DFT results

Na₂Ge₂Se₅ in Cmcm by r²SCAN+rVV10 → D_calc 3.97 g cm⁻³, E_hull (compound itself excluded from the hull) 14 meV/atom, cohesive energy (E_coh) 3.35 eV/atom [measured: Na2Ge2Se5 (orthorhombic, first modification): density 4 g/cm³ (experimental density)]